First-principles data

| formula | symmetry | theory | result |
|---|---|---|---|
| monoclinic AlGa<sub>2</sub>InP<sub>3</sub>Sb | Pm, no. 6 | HSE06 | harmonic average of the effective mass of holes over crystal directions 0.186 m0; energy of mixing ΔE<sub>mix</sub> (reference states: InGa<sub>3</sub>P<sub>3</sub>Sb and InAl<sub>3</sub>P<sub>3</sub>Sb, both in space group Pm) -11.65 meV atom⁻¹ |
| tetragonal BeBr<sub>4</sub>Cu<sub>2</sub> | I-42m, no. 121 | LDA | harmonic average of the effective mass of holes over crystal directions 1.171 m0 |